Calculated properties

r2SCAN gives MgBeSiO4 (I-4) a formation enthalpy of -2.95 eV atom⁻¹.
G₀W₀@r²SCAN gives Li3PS4 (I-42m) a theoretical minimum direct gap minus fundamental gap from G0W0, excluding exciton binding of 0.00 eV.
r2SCAN predicts that Li₃Br₂Cl (P3̄m1) has a shear elastic modulus of 19.5 GPa and an E-modulus of 48 GPa.
PBEsol gives Pd2PbSn3 (R3m) a formation enthalpy of -0.35 eV atom⁻¹.
PBEsol+DMFT at 600 K with a fixed double counting, paramagnetic predicts that Co₃AuN (Pm3̄m) (double counting: fixed, kelvin: 600) has a paramagnetic DMFT band gap of 0.0 eV, a m*/m_DFT from DMFT of 3.0, a γ_DMFT per f.u. of 95.7 mJ/(mol K²), a largest long-lived local moment along one axis in paramagnetic DMFT of 1.0 μ_B and a max. local √⟨m_z²⟩ (DMFT) of 1.65 μ_B.
PBE predicts that IrSiO4 (P-421m) has a B_0 of 266 GPa.
r²SCAN+U predicts that FeAlRh2O6 (P-6m2) has a magnetic moment of 0.00 μ_B/atom.
When Ni2TiSn (Fm-3m) is measured, the density is 8.35 g/cm³ (AlCu2Mn type, powder, X-ray density). PBE gives Ni₂TiSn (Fm3̄m) a calculated density of 8.21 g/cc, an E_hull (compound itself excluded from the hull) of 42 meV atom⁻¹, a cohesive energy of the solid of 4.92 eV atom⁻¹ and a DOS(E_F) of 0.65 per eV per atom.
r2SCAN gives EuMg₂F₆ (Fm3̄m) a cell volume per atom of 13.2 A^3/atom.
r²SCAN+U gives MgVO₂ (R3̄m) a maximum magnetic moment on an individual atom of 2.18 μ_B, a spontaneous magnetization of 0.00 T and an energetic preference for ferromagnetism over the lowest-lying alternative ordering of -257.2 meV per magnetic atom.
r²SCAN+rVV10 gives NaMg₂InSe₄ (R3̄m) a cell volume per atom of 24.8 A^3/atom.
HSE06 predicts that CsRb3S2 (Pmc21) has a theoretical lowest direct bandgap of 3.19 eV.
r2SCAN gives LaPdGe₂ (Cmcm) a calculated density of 7.66 g/cc, an E_hull (compound itself excluded from the hull) of -15 meV atom⁻¹, a cohesive energy of the solid of 4.83 eV atom⁻¹ and a DOS(E_F) of 0.33 per eV per atom.
HSE06, on the structure from r²SCAN predicts that ZnBe₂N₂ (I4̄m2) has an electronic contribution to the relative permittivity at the HSE06 level of 4.82.
r2SCAN gives ordered FeGe₀.₅Si₀.₅ (P2₁) a cell volume per atom of 11.9 A^3/atom.
r2SCAN gives Th2Fe15Al2 (R-3m) a formation enthalpy of -0.04 eV atom⁻¹.
PBE gives CePt₃Be₆ (P6₃/m) a theoretical band gap E_g of 0.00 eV.
r2SCAN predicts that Mn₃FeGeAs (P4mm) has a formation enthalpy of -0.12 eV atom⁻¹.
PBE predicts that NaB₅C (P4/nmm) has a formation enthalpy of -0.15 eV atom⁻¹.
r²SCAN+rVV10 gives AgHgNiCl₆ (Pc) a calculated density of 4.79 g/cc, an E_hull (compound itself excluded from the hull) of 61 meV atom⁻¹, a cohesive energy of the solid of 2.64 eV atom⁻¹ and a DOS(E_F) of 0.12 per eV per atom.
r2SCAN gives TbIn6Al (Fm-3m) a formation enthalpy of -0.16 eV atom⁻¹.
r2SCAN gives Ti₅O₇ (C2/m) a theoretical band gap E_g of 0.00 eV.
r2SCAN gives Hf₃Co₂RuSn₃ (P6̄2m) a B_0 of 151 GPa.
r2SCAN predicts that Pb₂AlSbO₆ (Fm3̄m) has a formation enthalpy of -1.84 eV atom⁻¹.
HSE06 predicts that LaTiO2N (I212121) has a magnetic moment of 0.00 μ_B/atom.
r²SCAN+U gives Cr₃V₁₆O₁₈F₂ (P1̄) a magnetic moment of 0.10 μ_B/atom.
r2SCAN gives ZrNbBe2B2 (P63/mmc) a formation enthalpy of -0.68 eV atom⁻¹.
r2SCAN predicts that EuB2O3F2 (Pmn21) (remark: the magnetic order is undecided) has a maximum magnetic moment on an individual atom of 6.77 μ_B, a spontaneous magnetization of 0.93 T and an energetic preference for ferromagnetism over the lowest-lying alternative ordering of 0.0 meV per magnetic atom.
When CrPt (P4/mmm) is measured, the ordered moment is 2.2 μB (for Cr, neutron diffraction). r2SCAN predicts that CrPt (P63/mmc) has a maximum magnetic moment on an individual atom of 3.19 μ_B, a spontaneous magnetization of 0.00 T, a magnitude of the spin polarisation P at the Fermi energy of 0.0 % and an energetic preference for ferromagnetism over the lowest-lying alternative ordering of -497 meV per magnetic atom.
r²SCAN+rVV10 predicts that SrGa₃Te₄ (P3̄m1) has a magnetic moment of 0.00 μ_B/atom.
PBE predicts that LiFeP (P4/nmm) has a cell volume per atom of 13.3 A^3/atom.
r²SCAN+rVV10 predicts that SnI₂F₂ (P2/c) has a cell volume per atom of 31.7 A^3/atom.